First-principles data

AlN(101̄0) with one NH₂ on each surface Al atom and one H on each surface N atom, Hf atom (bonded to 4 Cl, and to 2 N of the surface) of intact adsorbed HfCl4, surface coverage 1.08 nm⁻²
functional: r²SCAN+rVV10
shortest bond length Hf-Cl: 2.36 Å
longest bond length Hf-Cl: 2.44 Å
shortest bond length Hf-N (to the surface): 2.33 Å
longest bond length Hf-N (to the surface): 2.34 Å
height above the adsorbate-free surface's top heavy atom: 1.8 Å

α-cristobalite SiO₂ (101) with silanol number αOH = 4.9 nm⁻² (single silanols), Hf atom (in Cl3Hf; bonded to 3 Cl, and to 2 O of the surface) of the adsorbed product of the step O-H* + HfCl4 → O-HfCl3* + HCl, surface coverage 0.61 nm⁻²
functional: r²SCAN+rVV10
remark: the product may have lower forms
shortest bond length Hf-Cl: 2.33 Å
longest bond length Hf-Cl: 2.38 Å
shortest bond length Hf-O (to the surface): 1.92 Å
longest bond length Hf-O (to the surface): 2.35 Å
height above the adsorbate-free surface's top heavy atom: 1.2 Å

Ru(0001), with a quarter layer of O in hcp hollows (2×2), Hf atom (bonded to 4 Cl, and to O of the surface) of intact adsorbed HfCl4, coverage 0.99 per nm²
functional: r²SCAN+rVV10
shortest bond length Hf-Cl: 2.33 Å
longest bond length Hf-Cl: 2.52 Å
bond length Hf-O (to the surface): 2.01 Å
height above the adsorbate-free surface's top heavy atom: 1.5 Å